Calculated properties

Sc3Zn4SnSi (space group P-6) by MS2 -> N(E) within ~0.4 eV of E_F 0.381 states/eV per atom
Pd2Si (space group P31m), W-for-Pd substitution (4-fold site), 1 in 18 by rev-vdW-DF2 -> N(E) within ~0.4 eV of E_F 0.355 states/eV per atom
YIr4B4 (space group P42/n), O-for-B substitution, 1 in 16 by PBEsol -> N(E) within ~0.4 eV of E_F 0.340 states/eV per atom
KSrNb2O6 (space group Cmmm) by OFR2 -> N(E) within ~0.4 eV of E_F 0.184 states/eV per atom